According to r²SCAN+rVV10, wurtzite ZnO with Be on 8.33% of the cation sites ((0001) film at +3% biaxial strain, one quasi-random Zn44Be4O48 cell, single domain) has a clamped-ion piezoelectric constant e33 of -0.56 C/m², an internal-strain part of the piezoelectric constant e33 of 2.37 C/m² and a clamped-ion elastic constant C33 of 282 GPa.